Computed values

| Crystal | System | Theory | Remark | Enthalpy at 298 K with respect to the infinitely separated reactants [kJ mol⁻¹] |
|---|---|---|---|---|
| pre-reactive complex for MoCl5 + Si(NH2)(OSiH3)3 → Mo(NHSi(OSiH3)3)Cl4 + HCl (gas phase) | doublet; second reactant: a molecular model of an amino group on oxide; surface modeled: silicon oxynitride | PBE0-D3(BJ)//ωB97X-D3(BJ) | not checked against measurements | -103.0 |
| the product complex of the gas-phase reaction HfCp2Cl2 + cyclo[NHSiH2NHSiH2] → Hf(cyclo[NSiH2NHSiH2])Cp2Cl + HCl | singlet; second reactant: a molecular model of a silazane ring of two Si; surface modeled: silicon nitride | PBE0-D3(BJ)//ωB97X-D3(BJ) | not checked against measurements; a structure keeps a stray imaginary mode | 27.8 |
| the reactant complex of the gas-phase oxidative addition MoBr4 + NH3 → MoH(NH2)Br4 | triplet | PBE0-D3(BJ)//ωB97X-D3(BJ) | not checked against measurements | -102.0 |
| intermediate of the gas-phase reaction MoCl5 + Si(NH2)3 → MoCl4 + SiCl(NH2)3 | triplet, with both the old and the new bonds, off the path; second reactant: a molecular model of a K centre, which is a threefold Si with an unpaired electron; surface modeled: silicon nitride | r2SCAN-D4//ωB97X-D3(BJ) | not checked against measurements | -255.0 |
| AlHF2···AlH2F product complex formed by gas-phase ligand exchange between AlF3 and AlH3 | singlet spin state | r2SCAN-D4//ωB97X-D3(BJ) | not checked against measurements | -213.7 |
| reactant complex for gas-phase oxidative addition of CH3OH to W(CO)5 to give WH(CH3O)(CO)5 | singlet spin state | ωB97M-V//ωB97X-D3(BJ) | not checked against measurements | -98.8 |
| the reactant complex of the gas-phase protolysis Co(tmeda)Cl2 + N2H4 → Co(NH2NH)(tmeda)Cl + HCl | quartet; tmeda: tetramethylethylenediamine | PBE0-D3(BJ)//ωB97X-D3(BJ) | not checked against measurements | -67.4 |
| the reactant complex of the gas-phase oxidative addition Ir(EtCp) + HI → IrH(EtCp)I | triplet | PBE0-D3(BJ)//ωB97X-D3(BJ) | not checked against measurements; strong spin-orbit coupling is left out | -127.6 |